First-principles data

Ba2PtCuSb2 (P-6m2) by DFT-HSE06 -> E_form -1.0 eV/atom
LaPdGa (P6̄m2) by TPSS -> density of states within about 0.2 eV of the Fermi energy 0.805 states/eV per atom, average v_F 4.370 10⁵ m/s
KV₂Br₆ (P3̄1m), ferromagnetic configuration by vdW-DF-cx -> mean atomic volume 30 A^3/atom
Ba₄Hg₂AsP₃ (P1), Cm chemical order, 44% hetero-pairs by DFT-HSE06 -> unit cell dimension a 17.18 Å, length of lattice vector b 4.498 Å, lattice constant c 8.036 Å, D_calc 5.982 g cm⁻³, average nearest-neighbor distance ⟨d_NN⟩ 2.886 Å